Calculated properties

Compound & Space group & System & Theory & Remark & Result \\
\hline
Rh & Fm-3m & suspended (111)-oriented film, 0.66 nm in thickness,, 3 atomic layers, with 8 O atoms/nm² adsorbed in an ordered layer on the top face & PBEsol on rescaled r2SCAN geometries & this method missed its lab check on elements' work functions & average work function of the top and bottom surfaces 5.66 eV \\
the gas-phase abstraction ZrF4 + H → ZrF3 + HF & - & - & transition-state theory with Eckart tunneling on ωB97M-V//ωB97X-D3(BJ) & not checked against measurements & log₁₀[k_∞(100 °C)/(cm³ molec⁻¹ s⁻¹)] -23.1; log₁₀[k_∞(200 °C)/(cm³ molec⁻¹ s⁻¹)] -20.3; log₁₀[k_∞(300 °C)/(cm³ molec⁻¹ s⁻¹)] -18.5; log₁₀[k_∞(400 °C)/(cm³ molec⁻¹ s⁻¹)] -17.2 \\
amorphous InGaZnO4 & - & In atom (with a share of the trapped electrons; neighbours O at 2.10, 2.21, 2.34 and 2.41 Å; nearest metal In at 2.98 Å; 2.09 Å from the defect) at an O vacancy holding one H (charge -1; as H on metal; the missing O was bonded to 2 Ga and 1 Zn; nearest metals In at 2.0 Å, In at 2.1 Å, In at 2.4 Å, Ga at 2.8 Å and Ga at 3.5 Å) & LAK ΔSCF on r2SCAN geometries & not checked against measurements; a learned potential made the glass; it may ionize in a larger cell; metals trap two of the electrons, and in HSE06 such forms are almost never as stable as charge +1; without the cell's charged background, about 0.2 eV higher per unit of positive charge & In 3d XPS binding energy shift vs. the mean over In atoms in the defect-free film -0.88 eV \\
sinoite (Si2N2O) & - & C–vacancy complex (CN–VN), charge +3, spin 1/2, about C1 symmetry, nucleus: Si with 1 O at 1.61 Å, 2 N at 1.71 to 1.72 Å and 1 C at 1.81 Å, 1.81 Å from the atom with the most spin & PBEsol on HSE06 geometries & the isotropic part lacks core polarization & isotropic ²⁹Si hyperfine parameter A_iso 23.4 MHz; axial component b of the ²⁹Si hyperfine tensor (A∥ = a + 2b) -0.79 MHz \\